We ran DD-PBE0 on HSE06 geometries on the Ca_Al–Li_Al pair in w-AlN (charge -2, spin 1/2, about Cs symmetry, nucleus: Al with 4 N at 1.88 to 1.91 Å, 3.21 Å from the atom with the most spin) (remark: the isotropic part lacks core polarization) and found that its a_iso(²⁷Al) is 1.07 MHz and its axial part b of the aluminum-27 hyperfine interaction (A∥ = A_iso + 2b) is 0.63 MHz.